First-principles data

RuVO2F6 (space group Amm2) by PBEsol with ACBN0's U's → mean U of the most electronegative anion's p shell by ACBN0 7.1 eV
rock-salt AgCl (space group Fm-3m) by PBEsol with ACBN0's U's → mean U of the most electronegative anion's p shell by ACBN0 2.7 eV
CaAs2O6 (space group P63/mcm) by PBEsol with ACBN0's U's → mean U of the most electronegative anion's p shell by ACBN0 8.0 eV